Calculated properties

- Ag<sub>8</sub>Al [No. 139], (100) surface, 8.5 Å thin film: AM05 calculated band gap 0.00 eV
- Hf<sub>2</sub>S<sub>10</sub>SnTi<sub>2</sub>, Cl<sub>S</sub> defect (next to 1 Sn and 2 Ti) in a sheet, 1/30 substitution: WC (remark: doubtful: it includes the strain energy of another functional's geometry) substitution energy -1.11 eV
- CoMoNi<sub>2</sub>Si<sub>5</sub> [No. 119], Ti<sub>Mo</sub> defect, 1/5 substitution: AM05 (remark: doubtful: it includes the strain energy of another functional's geometry) substitution energy -1.69 eV
- InN<sub>2</sub>Ti<sub>3</sub> [No. 194], neutral V<sub>Ti</sub> defect (3-fold site), 48-atom simulation cell: r²SCAN+SOC density of states within about 0.4 eV of the Fermi level 0.474 states/eV per atom
- Cs3ClBr2 [P-3m1]: DFT-PBEsol mean electron mass 0.38 m_e
- Hf<sub>4</sub>S<sub>3</sub>Se<sub>3</sub>Te<sub>2</sub> [No. 8], P<sub>Se</sub> defect (site 2 of 3), 1/6 substitution: r²SCAN+D3(BJ) density of states within about 0.4 eV of the Fermi level 0.150 states/eV per atom
- Pd<sub>12</sub>W [No. 204], (001) surface, 3.7 Å thin film: vdW-DF3-opt2 work function 5.10 eV
- Mg<sub>2</sub>S<sub>5</sub>Se<sub>2</sub>Te<sub>3</sub>Zn<sub>8</sub> [No. 6]: SevenNet-l3i5 (machine-learned potential) shear modulus (Hill average) 19.87 GPa, Young's modulus (Hill average) 53.23 GPa, highest zone-centre vibration of the computed cell 330.8 cm⁻¹, energy of mixing from MgZn4SeTe4 and MgZn4SeS4 in the R3m structure 12.50 meV/atom, Poisson's ratio (Hill average) 0.339, longitudinal speed of sound in a polycrystal 4.328 km/s
- AsPdY [No. 62], (100) surface, 3.5 Å thin film: DFT-PBEsol work function 2.47 eV
- Li<sub>2</sub>N<sub>2</sub>U [No. 164]: DFT (LDA) density of states within about 0.2 eV of the Fermi level 0.976 states/eV per atom, spin polarisation near the Fermi level 33.00 %, largest spin moment on one atom 1.124 μB
- ordered Si<sub>0.25</sub>Ge<sub>0.75</sub>S [No. 5]: HSE06+D3 volume 26.2 Å³/atom
- MgY2Ni [P4/mmm]: DFT (r2SCAN) density of states within about 0.4 eV of the Fermi level 0.698 states/eV per atom
- CrF<sub>6</sub>Mg [No. 149]: DFT-PBEsol lowest optical phonon at the zone centre (negative if imaginary) 139.4 cm⁻¹
- K3Cu3P2 [R-3m], neutral K vacancy (14-fold site), 32-atom cell: DFT (r2SCAN) mean outward shift of the defect site's first shell of neighbours -0.129 Å, largest shift of a host atom 0.654 Å
- BrCl<sub>6</sub>CuK<sub>2</sub> [No. 139]: TM (remark: doubtful) hole mass (harmonic mean over directions) 0.398 m_e
- ordered AlP<sub>0.25</sub>As<sub>0.75</sub> [No. 156]: SCAN+rVV10 mean electron mass 0.35 m_e
- Ge<sub>2</sub>LaRu<sub>2</sub>Sr [No. 99]: HISS density of states within about 0.4 eV of the Fermi level 0.487 states/eV per atom
- Pd<sub>13</sub>Tl<sub>9</sub> [No. 164], neutral Pd<sub>i</sub> defect, 44-atom simulation cell: HSEsol density of states within about 0.4 eV of the Fermi level 0.289 states/eV per atom
- MnMoV<sub>2</sub> [No. 216], (110) surface, 6.2 Å thin film: DFT-PBEsol density of states within about 0.2 eV of the Fermi level 1.220 states/eV per atom
- GeRuSi [No. 129], (001) surface, 16.1 Å thin film: r²SCAN+SOC work function 4.82 eV
- AlCoCu<sub>2</sub> [No. 160], (11-20) surface, 5.2 Å thin film: DFT (r2SCAN) net moment 0.39 μB/atom
- NbW6CN6 [P3m1]: DFT-PBEsol density of states within about 0.4 eV of the Fermi level 0.421 states/eV per atom, shear modulus (Hill average) 193.4 GPa, Young's modulus (Hill average) 499.2 GPa, elastic constant C11 684.4 GPa, elastic constant C12 209.7 GPa, elastic constant C13 255.0 GPa
- GeO<sub>6</sub>Ti<sub>2</sub> [No. 136], (001) surface, 13.2 Å thin film: hybrid DFT (HSE06) electron affinity 3.83 eV
- HfSiTi [No. 62], (010) surface, 9.1 Å thin film: hybrid DFT (HSE06) density of states within about 0.2 eV of the Fermi level 0.607 states/eV per atom